formula	symmetry	system	method	result
rhombohedral BiAlO3	R3c	Pb substituting for Al, 1 in 8	PBEsol	lattice constant a 5.483 angstrom; c-axis lattice parameter 13.34 angstrom; average distance from the dopant site to its 6 nearest neighbors 2.250 angstrom; relative change in volume per atom 5.294 %
NaSrAs	P-62m	(10-10)-oriented surface, slab thickness = 13.5 Å	WC	ionization energy 2.2 eV